DFT results

## interfacial Sb at coincident Mo(110)/Ru(0001), 1 solute per 1.05 nm², 15:16 surface unit cell match, twist angle 24.7°, Ru strain 3% and 0.9%
r2SCAN meta-GGA results
remark: not checked against measurements; an idealized interface, with no sites tried inside the Ru
ΔE_seg (free surface) for a solute moving from a bulk Mo substitutional site onto the Mo fracture surface, negative if bound: -2.80 eV

## As at the Σ3 (111)[1-10] symmetric tilt grain boundary in bcc Mo, one solute atom per 0.69 nm²
r2SCAN meta-GGA results
remark: not checked against measurements
free surface segregation energy E_seg (bulk Mo substitutional reference, as-cleaved solute site, exothermic negative): -1.54 eV